Calculated properties

* CuCrGeS4 (space group Imma), at 300 kelvin: DFT (r2SCAN) cubic anharmonicity of the forces at classical thermal amplitudes as a percentage of the harmonic term 17, four-phonon share of heat-carrying phonon scattering in per cent 7, coherence contribution to lattice thermal conductivity in percent 2
* Cu2ZrTe2Se (space group C2/m): r2SCAN with spin–orbit coupling (remark: The undoped crystal's own electrons and holes change the coefficient by 10 μV/K or more up to 10¹⁸ per cm³ at 300 K, up to 10¹⁹ at 600 K and up to 10²⁰ at 900 K, and the second set's often at heavier doping and lower temperature too. Those values hang on the gap, and on giving electrons and holes the same relaxation time. r2SCAN usually makes a gap too narrow. HSE06 gives these bands a gap of 0.60 eV) Seebeck coefficient at zero doping and 300 K with 1/τ(E) ∝ DOS(E) 380 μV K⁻¹, Seebeck coefficient at zero doping and 600 K with 1/τ(E) ∝ DOS(E) 201 μV K⁻¹, Seebeck coefficient at zero doping and 900 K with 1/τ(E) ∝ DOS(E) 134 μV K⁻¹